DFT results

GGA-PBEsol predicts that ordered Zr₀.₅Hf₀.₅S₁.₅Se₀.₅ in P3m1 has a computed widest gap in the density of states around EF of 0.374 eV and a computed HOMO-LUMO energy gap ΔEHL of 0.374 eV.

GGA-PBEsol predicts that a (001) slab of Pb₂MoZrHf₂ in Immm (15.1 Å slab) has an average nearest-neighbor distance ⟨dNN⟩ of 2.907 Å, a film thickness (nucleus to nucleus) of 12.67 Å and a smallest interatomic separation of 2.809 Å.

r²SCAN gives Cu₃Ni₄Co₃ in P3m1 (remark: doubtful: it includes the strain energy of another functional's geometry) a ΔHf of 0.03 eV/atom.

PBE+D3 gives a (110) slab of MgO in Fm3̄m (17.9 Å slab) an electron affinity χ of 2.42 eV. In the lab, MgO (rocksalt, Fm-3m) shows an electron affinity of 0.85 eV (300 K).